First-principles data

| crystal | system | functional | remark | isotropic part of the ¹¹⁵In hyperfine interaction [MHz] | ¹¹⁵In anisotropic HF coupling A_aniso (A∥ = A_iso + 2A_aniso) [MHz] |
|---|---|---|---|---|---|
| cubic In₂O₃ | V_{In}, charge -2, spin 1/2, on the In site with 6 O at a mean 2.19 Å, about C1 symmetry, nucleus: In with 6 O at 2.09 to 2.28 Å, 4.91 Å from the atom with the most spin | r2SCAN on HSE06 geometries | this charge is never the stable one; the isotropic part lacks core polarization | -42.8 | 0.95 |